Calculated properties

La substituting for V in rutile VO2 (P42/mnm) (1 in 8) was studied in HSE06 (remark: doubtful: it includes the strain energy of another functional's geometry), where its ΔE_sub equals -1.97 eV. Magnesium-site palladium (Pd_{Mg}) in antifluorite Mg2C (6.25% Pd doping) was studied in PBEsol+DMFT, where its maximum long-time d-shell magnetic moment in the paramagnetic phase equals 0.042 μB and its maximum instantaneous local moment of a d shell equals 0.554 μB. A neutral Ta vacancy (next to 2 As and 4 P) in Ta2Nb4As3P3 (Imm2) (48-atom cell, from the pure elements) was studied in LDA (remark: doubtful: it includes the strain energy of another functional's geometry), where its E_f equals 4.05 eV. Within PBEsol, monoclinic Sc2Ag2Ti2Se7S (Cm, No. 8) is found to have a calculated Eg of 0.00 eV. the cubic Mg6Si2N(1 1 1) surface (Fm-3m, No. 225) (19.5 Å thin film) was studied in r2SCAN+rVV10, where its calculated Eg equals 0.00 eV. Within LDA, the (11-20) surface plane of trigonal sodium lithium zinc telluride (NaLiZnTe2) (P3m1, No. 156) (6.6 Å thin film) (remark: doubtful: it includes the strain energy of another functional's geometry) is found to have a surface formation energy of 0.38 J/m^2. Si substituting for Sb (site 2 of 3) in SbS (P-3m1) (1 in 24) was studied in optB88-vdW (remark: doubtful: it includes the strain energy of another functional's geometry), where its ΔE_sub equals 0.57 eV. Within r2SCAN, the (10-10) surface of CaZnGe (P-62m) (6.0 Å film) is found to have a mean nearest-neighbor separation of 2.732 Å, a film thickness (nucleus to nucleus) of 5.254 Å and a minimum distance between any two atoms of 2.556 Å. The (0 1 0) surface plane of monoclinic iridium telluride (IrTe5) (C2/m, No. 12) (8.1 Å thin film) was studied in LDA, where its work function φ equals 4.89 eV. monoclinic Pd3Nb6S17Br (Cm, No. 8) was studied in optB88-vdW, where its density of states N(E) averaged over approximately EF ± 0.4 eV equals 0.186 states/eV per atom. Within r2SCAN, aluminum-site lead (Pb_{Al}) (site 2 of 2) in tetragonal Mg-Zr-Al compound MgZr12Al3 (P4/mmm, No. 123) (1 out of 6) is found to have a lattice constant a of 4.424 Å, a length of lattice vector c of 17.62 Å, a ⟨d⟩ from the doped site to its 12 NNs of 3.151 Å and a lattice volume change on a per-atom basis of 1.115 %. Y2Se3 (C2/c) was studied in r2SCAN (remark: doubtful), where its orientationally averaged effective hole mass (harmonic average) equals 0.501 mₑ. The (010) surface of CoCu7 (P21/m) (3.7 Å film) was studied in PBEsol, where its net magnetic moment μ equals 0.20 μB/atom. Within MACE-MPA-0 (machine-learned potential), the rhombohedral Mg-Ni-In compound MgNi2In4(10-11) surface (R-3m, No. 166) (3.7 Å thin film) is found to have a surface formation energy of 0.67 J/m^2. Within PET-OMAD-S (machine-learned potential), the tetragonal Mo-Pt-Cu compound MoPt5Cu4(1 1 0) surface (P4/mmm, No. 123) (3.9 Å thin film) is found to have a surface formation energy of 2.23 J/m^2. tetragonal Ag-Al compound AgAl (P4/mmm, No. 123) was studied in HISS, where its density of states N(E) averaged over approximately EF ± 0.2 eV equals 0.294 states/eV per atom.